Calculated properties

crystal	symmetry	system	theory	remark	result
Ga3Li	Pm-3m, No. 221	-1.6% biaxial strain in the (111) plane	DFT-LDA	doubtful	mean Fermi velocity 12.56 10⁵ m/s
Co3NiSiGe	P3m1	-	SevenNet-0 (machine-learned potential)	without LO-TO splitting	top optical phonon 340 cm⁻¹